{"formula": "orthorhombic AlZrHf2N(130) surface", "sg": "Cmcm, #63", "xc": "BEEF-vdW, on RPBE's structures", "O adsorption energy (BEEF-vdW) [eV]": -2.95}
{"formula": "orthorhombic NbTaZnO6", "sg": "Pbcn, #60", "xc": "r²SCAN", "density [g cm⁻³]": 7.08, "E_hull (compound itself excluded from the hull) [meV/atom]": 11, "cohesive energy of the solid [eV atom⁻¹]": 6.37}
{"formula": "tetragonal Ta2HfB2", "sg": "P42/mnm, #136", "xc": "r²SCAN", "compression modulus [GPa]": 234}
{"formula": "hexagonal Mo3WBC3", "sg": "P-6m2, #187", "xc": "r²SCAN", "enthalpy of formation [eV atom⁻¹]": -0.09}
{"formula": "tetragonal WBeZn2N4(123) surface", "sg": "I-4, #82", "xc": "r²SCAN", "remark": "may be polar", "surface energy σ [J/m2]": 1.76}
{"formula": "trigonal CdMgPb2Te2O12", "sg": "P-3, #147", "xc": "G0W0@r2SCAN", "one-shot GW band gap [eV]": 2.93}
{"formula": "monoclinic Nb7Sn3O20", "sg": "C2/c, #15", "xc": "r²SCAN", "density [g cm⁻³]": 5.68, "E_hull (compound itself excluded from the hull) [meV/atom]": 15, "cohesive energy of the solid [eV atom⁻¹]": 6.32, "electronic density of states at the Fermi level N(E_F) [per eV per atom]": 0.14}
{"formula": "Li12SiH16", "sg": "I-43m", "case": "face: (1 1 0)", "xc": "r²SCAN", "area fraction of {110} facets in the Wulff shape [%]": 0.0}
{"formula": "rhombohedral Pt5Li14B10C10(0001) surface", "sg": "R-3m, #166", "xc": "r2SCAN+D4", "work function φ [eV]": 6.34}
{"formula": "monoclinic Ti6Hf17BiO48", "sg": "Cm, #8", "xc": "r²SCAN", "atomic volume [A^3/atom]": 11.0}
{"formula": "YAgO2", "sg": "R-3m", "xc": "r²SCAN", "density [g cm⁻³]": 6.67, "E_hull (compound itself excluded from the hull) [meV/atom]": 136, "cohesive energy of the solid [eV atom⁻¹]": 5.51}
{"formula": "rhombohedral tantalum dioxyfluoride (TaO2F)", "sg": "R32, #155", "xc": "r²SCAN", "atomic volume [A^3/atom]": 16.4}